First-principles data

RPBE//r2SCAN+rVV10 gives the etch step (*O)2SiF2 + PF5(g) → (*O)SiF3 + *OPF4 (PF5 breaking the Si-O back bond; once the site has reacted with 1 HF) on single-silanol-terminated (101) surface of α-cristobalite SiO₂ with a hydroxyl density of 4.9 nm⁻² (1.63 nm² cell) (remark: r2SCAN+rVV10 missed its lab check on barriers; a barrierless path may exist) an activation barrier (from the adsorbed state) of 2.47 eV, a transition-state energy (relative to the separated reactants) of 2.67 eV, a reverse barrier of 1.16 eV and an overall barrier (largest rise from any state to a later one) of 2.67 eV.

PBE0-D3(BJ) predicts that gaseous CH2CCHC(CH2)OH has a dipole moment of 2.11 D, a HOMO energy of -6.43 eV, a calculated HOMO-LUMO gap of 5.67 eV, a zero-point energy of 248.1 kJ/mol and a standard entropy at 298 K of 327 J/(mol K).

rev-vdW-DF2 gives the CH₃O adlayer on the Si-terminated HfSi(210) surface (b < c < a) (1.07 nm² cell) (remark: not checked against measurements; the surface itself rearranges; at best metastable in rev-vdW-DF2) a mean formation energy per adsorbate (10.3 per nm², against CH4(g), H2O(g) and H2(g)) of 0.22 eV.

r2SCAN molecular dynamics predicts that the recoil ejection of HfF from the surface of amorphous HfO2 with 6.7 OH per nm², then modified (OH replaced by F: 0.8 per nm²) (kick along the outward normal to the group HfF as a whole, which has 6 Hf-O bonds to the surface and whose Hf lies 1.67 Å below the highest atom, 1.19 nm² cell at 0 K, one trajectory after a recoil of 15.4 eV) (remark: may be off, as the trajectory didn't conserve energy well; the fragment may still share charge with the slab where its flight was stopped; a learned potential made the glass) has a gain in potential energy (at 13.3 fs) of 1.51 eV, a gain in potential energy (at 28.3 fs) of 3.21 eV, a gain in potential energy (at 44.8 fs) of 4.37 eV, a gain in potential energy (at 64.3 fs) of 6.51 eV, a gain in potential energy (at 82.3 fs) of 7.58 eV and a gain in potential energy (at 107.8 fs) of 8.20 eV.

DD-PBE0 predicts that interstitial O in amorphous In-Ga-Zn oxide (In:Ga:Zn = 5:1:3) (remark: a learned potential made the glass; not checked against measurements, and a related check on crystals missed) has a standard deviation over sites of the transition level (0/-2) of 0.13 eV and a standard deviation over sites of the transition level above valence band (0/-2) of 0.15 eV.

PW6B95-D3(BJ)//ωB97X-D3(BJ) gives an intermediate of the gas-phase abstraction Ta(CH3)3Cl2 + SiH3 → Ta(CH3)3Cl + SiH3Cl (doublet, with both the old and the new bonds) (remark: not checked against measurements; strong spin-orbit coupling is left out) an enthalpy at 298 K relative to the separated reactants of -31.3 kJ/mol.

HSE06 gives silicon substituting for antimony in zinc blende GaSb (remark: not checked against measurements) a highest stable charge of 0.00 e and a lowest stable charge of -1 e.

HSE06 ΔSCF gives an O atom (bonded to 1 H at 0.98 Å, 1 Si at 1.68 Å and 1 Ga at 1.92 Å; bonded to the added H; 2.9 Å into the amorphous SiO2 from the interface at the N face (000-1) of GaN) at interstitial H (charge +1; 3.6 Å into the amorphous SiO2 from the interface at the N face (000-1) of GaN) in a stack of SiO₂/GaN system (polar GaN orientations) (remark: atoms' shifts narrowly missed their lab check; one small model of the interface) a core-level O 1s binding-energy shift (relative to the same atom without the defect) of 3.55 eV.